Simulation summary

CsCuNiF5 [Imma] was studied in r2SCAN+U, where its minimum Cu–F interatomic distance equals 1.87 angstrom, its minimum Ni–F interatomic distance equals 2.01 angstrom and its minimum Cs–F interatomic distance equals 2.98 angstrom.
Within r2SCAN, MgPt6Sn [P4/mmm] is found to have a minimum Mg–Pt interatomic distance of 2.78 angstrom, a minimum Pt–Pt interatomic distance of 2.78 angstrom and a minimum Pt–Sn interatomic distance of 2.81 angstrom.